Calculated properties

* ordered Ta0.5Nb0.5 (No. 221): DFT-PBEsol average DOS within approximately ±0.2 eV of the Fermi level 1.447 states/eV per atom, Fermi velocity averaged over the Fermi surface 5.434 10⁵ m/s, arithmetic mean of the Voigt and Reuss shear moduli 53.28 GPa, Hill-averaged Young's modulus 146.5 GPa, elastic stiffness coefficient c11 274.2 GPa, elastic stiffness coefficient c12 155.3 GPa